Hf2Ge (I4/mcm), Sb substituting for Ge, 1 in 8 / r²SCAN+SOC / density of states within about 0.4 eV of the Fermi energy 0.376 states/eV per atom